Calculations on tetragonal CuAgIn₂S₄ in I4̄ with HSE06 yield an average volume per atom of 23.1 Å3/atom. Calculations on trigonal InAl₂NAs₂ in P3m1 ((0001)-plane biaxial strain: -1.5%, cell clamped out of plane) with r²SCANh (remark: doubtful: the k-mesh, or the interpolation on it, may be too coarse) yield a calculated Eg (direct) of 0.213 eV. Calculations on 2H beta-gallium selenide (+0.75% strain applied along the [11̄00] axis) with r²SCAN+D3(BJ) yield a lowest ω_opt(Γ) (< 0 if imaginary) of 17.61 cm⁻¹. Calculations on orthorhombic TiAu₅ in Cmmm with PBEsol+SOC yield a D(E) averaged from about 0.2 eV below to about 0.2 eV above EF of 0.758 states/eV per atom, a maximum atom-resolved spin moment of 0.433 Bohr magnetons and a maximum absolute m_orb over all atomic sites of 0.017 Bohr magnetons. With PBEsol, we obtain for orthorhombic HgBe₃STe₃ in Amm2 (remark: without LO-TO splitting) a highest-frequency Γ mode without LO–TO splitting of 529 cm⁻¹. Calculations on hexagonal K₂NaBi in P6₃/mmc ((0001)-plane biaxial strain: -3%, cell clamped out of plane) with HSE06 yield a mean nearest-neighbour distance of 3.449 Å, a shortest bond length from K to its first coordination sphere of 3.690 Å and a maximum first-shell bond length around potassium of 3.768 Å. With r2SCAN, we obtain for bcc tantalum a λe-ph of 1.012 and an electron MFP at room temperature of 3.384 nm. As measured, it has an electron–phonon coupling constant of 0.69 (empirical, from tunnelling, Tc and specific heat). Calculations on trigonal HfSSe in P3m1 (under 1.5 GPa pressure) with r²SCAN+D3(BJ) yield an a of 3.666 Å, a cell parameter along the c axis of 17.62 Å, a crystallographic density Dx of 7.034 g/cm3, a mean nearest-neighbour distance of 2.587 Å, a shortest bond length from S to its first coordination sphere of 2.531 Å and a maximum first-shell bond length around sulfur of 2.545 Å. With SevenNet-l3i5 (machine-learned potential), we obtain for rhombohedral Ti₂CoAl₃ in R3̄m (under 8 GPa pressure) (remark: without LO-TO splitting) a highest-frequency Γ mode without LO–TO splitting of 632 cm⁻¹. With PBEsol, we obtain for trigonal Ti₆O in P3̄1m (-1% strain applied along the [112̄0] axis) (remark: without LO-TO splitting) a highest-frequency Γ mode without LO–TO splitting of 524 cm⁻¹. Calculations on orthorhombic Cs₂PtSTe in Imm2 with r2SCAN yield an ω_max(Γ) of the simulation cell of 294.4 cm⁻¹. With PBEsol, we obtain for Na2TlNbO4 in I-42m an electron effective mass of 0.64 mₑ. Calculations on monoclinic CsRbPb₂STe₂ in Cm with r2SCAN yield an electron effective mass of 0.63 mₑ. Calculations on monoclinic ZnSiPAs in Cc with MACE-MPA-0 (machine-learned potential) yield an average volume per atom of 20.8 Å3/atom. Calculations on trigonal ZrSnSSe₃ in P3m1 with LDA yield an average volume per atom of 23.7 Å3/atom. With r2SCAN, we obtain for Cs2K2Cd4As3P in Cm an average volume per atom of 31.9 Å3/atom. Calculations on rhombohedral ordered MgS₀.₅Te₀.₅ in R3m ((0001)-plane biaxial strain: +1.5%) with PBEsol (remark: without LO-TO splitting) yield a highest-frequency Γ mode without LO–TO splitting of 341 cm⁻¹. With LDA, we obtain for tetragonal CdSn₃S₄ in P4/mmm (lattice parameters set to CdSn₃Se₄ values) (remark: without LO-TO splitting) a highest-frequency Γ mode without LO–TO splitting of 211 cm⁻¹. With PET-OMAD-S (machine-learned potential), we obtain for hexagonal Nb₄GeC₂Sb in P6̄m2 a bulk elastic modulus of 176 GPa. Calculations on B19 MoRh (-1.2% strain applied along the [010] axis) with r2SCAN yield an average volume per atom of 14.4 Å3/atom. Calculations on rhombohedral InSbGeTe₄ in R3m ((0001)-plane biaxial strain: +2%) with LDA yield an average volume per atom of 29.0 Å3/atom. Calculations on tetragonal Ti₅Pd in P4/mmm with PBEsol yield a bulk elastic modulus of 130 GPa. With N12, we obtain for rhombohedral WSTe in R3m a calculated Eg (direct) of 1.492 eV. With SevenNet-l3i5 (machine-learned potential), we obtain for rhombohedral Ti₂GaN in R3m a single-crystal elastic constant C44 of 53.88 GPa, a Voigt-Reuss-Hill Poisson ratio ν_VRH of 0.319, a vL (polycrystal) of 6.427 km/s, a transverse acoustic velocity vT in polycrystalline form of 3.312 km/s and a Debye temperature ΘD from the average sound velocity of 468.2 K.